alpha-quartz SiO2 (P3221), Ir on Si's site, charge +2, spin 1/2, about C2 symmetry, nucleus: O with 2 Si at 1.59 to 1.64 Å, 3.47 Å from the atom with the most spin, mean of 2 alike; hybrid DFT (HSE06); ¹⁷O A_iso: -0.77 MHz; oxygen-17 anisotropic hyperfine constant b, defined by A∥ = a + 2b: -0.86 MHz; oxygen-17 quadrupole coupling constant (QCC): -5.25 MHz; η: 0.36; spin density integrated over the atom's Voronoi cell: 0.004 electrons; local p-channel spin population (PAW-sphere projection): 0.003 electrons
monoclinic HfO2 (P21/c), F on O's site next to N on O's site, charge +1, spin 1/2, on the O site with 3 Hf at a mean 2.08 Å and the O site with 3 Hf at a mean 2.08 Å, about C1 symmetry, nucleus: O with 3 Hf at 2.06 to 2.16 Å, 2.75 Å from the atom with the most spin; hybrid DFT (HSE06) (remark: this charge is never the stable one); ¹⁷O A_iso: -3.81 MHz; oxygen-17 anisotropic hyperfine constant b, defined by A∥ = a + 2b: -3.47 MHz; oxygen-17 quadrupole coupling constant (QCC): 1.04 MHz; η: 0.51; spin density integrated over the atom's Voronoi cell: 0.019 electrons; PAW-sphere s spin population of the atom: 0.001 electrons
ordered Hf0.5Zr0.5O2 (Pc, no. 7), La atom occupying a Hf lattice site (LaHf), polar orthorhombic phase, Hf and Zr in alternate (001) planes, charge +1, spin 1, about C1 symmetry, nucleus: O with 1 O at 2.08 Å, 1 Hf at 2.11 Å, 1 Zr at 2.12 Å and 1 La at 2.32 Å, 5.25 Å from the atom with the most spin; PBEsol on HSE06 geometries (remark: a lower, rearranged state exists; the defect's images may have set the spin's place); ¹⁷O A_iso: -18.4 MHz; oxygen-17 anisotropic hyperfine constant b, defined by A∥ = a + 2b: -35.0 MHz; oxygen-17 quadrupole coupling constant (QCC): -6.71 MHz; spin density integrated over the atom's Voronoi cell: 0.441 electrons
monoclinic ZrO2 (P21/c), Cu on Zr's site, charge +2, spin 3/2, about C1 symmetry, nucleus: O with 3 Zr at 2.19 to 2.27 Å, 6.23 Å from the atom with the most spin; r2SCAN on HSE06 geometries (remark: a lower, rearranged state exists; the ground state is unsure; in a test radical the isotropic part was over 25% off the all-electron value); ¹⁷O A_iso: -27.3 MHz; oxygen-17 anisotropic hyperfine constant b, defined by A∥ = a + 2b: -34.4 MHz
alpha-alumina, H-F pair (H_i–F_O), charge +1, spin 1/2, about C1 symmetry, nucleus: O with 4 Al at 1.84 to 1.99 Å and 1 H at 2.04 Å, 2.04 Å from the atom with the most spin; PBEsol on HSE06 geometries (remark: this charge is never the stable one); ¹⁷O A_iso: -39.7 MHz; oxygen-17 anisotropic hyperfine constant b, defined by A∥ = a + 2b: -9.63 MHz; oxygen-17 quadrupole coupling constant (QCC): 1.92 MHz; spin density integrated over the atom's Voronoi cell: 0.056 electrons
InGaZnO4 (IGZO) (P2/m, no. 10), In-site vacancy (VIn), Ga and Zn ordered in rows, charge 0, spin 1/2, on the In site with 6 O at a mean 2.19 Å, about C1 symmetry, nucleus: O with 2 Ga at 1.87 to 1.91 Å and 1 Zn at 2.00 Å, 2.76 Å from the atom with the most spin; hybrid DFT (HSE06) (remark: the state is in doubt); ¹⁷O A_iso: -4.00 MHz; oxygen-17 anisotropic hyperfine constant b, defined by A∥ = a + 2b: -3.02 MHz; oxygen-17 quadrupole coupling constant (QCC): 5.17 MHz; η: 0.67; spin density integrated over the atom's Voronoi cell: 0.015 electrons; PAW-sphere s spin population of the atom: 0.001 electrons
hafnon (hafnium silicate), N atom occupying an O lattice site (NO), charge +3, spin 1, about C1 symmetry, nucleus: O with 1 N at 1.29 Å, 1 Si at 1.77 Å and 1 Hf at 2.68 Å, 1.29 Å from the atom with the most spin; hybrid DFT (HSE06) (remark: this charge is never the stable one; a lower, rearranged state exists); ¹⁷O A_iso: -17.6 MHz; oxygen-17 anisotropic hyperfine constant b, defined by A∥ = a + 2b: 13.7 MHz; oxygen-17 quadrupole coupling constant (QCC): -9.84 MHz; η: 0.47; spin density integrated over the atom's Voronoi cell: 0.299 electrons; PAW-sphere s spin population of the atom: 0.005 electrons
alpha-quartz germanium dioxide (P3121, no. 152), Ge-site vacancy (VGe), charge -1, spin 1/2, about C1 symmetry, nucleus: O with 1 O at 1.45 Å and 1 Ge at 1.81 Å, part of the defect, 2.9 Å from the atom with the most spin; DD-PBE0 on HSE06 geometries (remark: this charge is never the stable one); ¹⁷O A_iso: -2.47 MHz; oxygen-17 anisotropic hyperfine constant b, defined by A∥ = a + 2b: -1.14 MHz; oxygen-17 quadrupole coupling constant (QCC): -18.6 MHz; spin density integrated over the atom's Voronoi cell: 0.005 electrons
beta-gallium oxide (C2/m, no. 12), Mg atom occupying a Ga lattice site (MgGa), charge 0, spin 1/2, on the Ga site with 6 O at a mean 2.00 Å, about C1 symmetry, nucleus: O with 2 Ga at 1.92 to 2.09 Å and 1 Mg at 2.15 Å, with the most spin; PBEsol on HSE06 geometries; ¹⁷O A_iso: -21.2 MHz; oxygen-17 anisotropic hyperfine constant b, defined by A∥ = a + 2b: -75.8 MHz; oxygen-17 quadrupole coupling constant (QCC): -6.15 MHz; spin density integrated over the atom's Voronoi cell: 0.521 electrons
bixbyite indium oxide (Ia-3, no. 206), Fe atom occupying an In lattice site (FeIn), charge +2, spin 3/2, on the In site with 6 O at a mean 2.18 Å, about S6 symmetry, nucleus: O with 4 In at 2.11 to 2.25 Å, 4.02 Å from the atom with the most spin, mean of 6 alike; hybrid DFT (HSE06); ¹⁷O A_iso: -0.45 MHz; oxygen-17 anisotropic hyperfine constant b, defined by A∥ = a + 2b: -0.37 MHz; oxygen-17 quadrupole coupling constant (QCC): 1.82 MHz; η: 0.66; spin density integrated over the atom's Voronoi cell: -0.001 electrons; local p-channel spin population (PAW-sphere projection): -0.001 electrons
rutile titanium dioxide (P42/mnm, no. 136), Ga atom occupying a Ti lattice site (GaTi), charge +1, spin 1, about Cs symmetry, nucleus: O with 3 Ti at 1.92 to 2.09 Å, 2.71 Å from the atom with the most spin, mean of 2 alike; PBEsol on HSE06 geometries; ¹⁷O A_iso: -5.14 MHz; oxygen-17 anisotropic hyperfine constant b, defined by A∥ = a + 2b: 3.63 MHz; oxygen-17 quadrupole coupling constant (QCC): -1.46 MHz; spin density integrated over the atom's Voronoi cell: 0.087 electrons
wurtzite zinc oxide, Ni atom occupying a Zn lattice site (NiZn), charge +1, spin 3/2, about C3v symmetry, nucleus: O with 1 Ni at 1.87 Å and 3 Zn at 2.03 Å, 1.87 Å from the atom with the most spin, mean of 4 alike; PBEsol on HSE06 geometries; ¹⁷O A_iso: -14.9 MHz; oxygen-17 anisotropic hyperfine constant b, defined by A∥ = a + 2b: -6.62 MHz; oxygen-17 quadrupole coupling constant (QCC): -2.05 MHz; spin density integrated over the atom's Voronoi cell: 0.219 electrons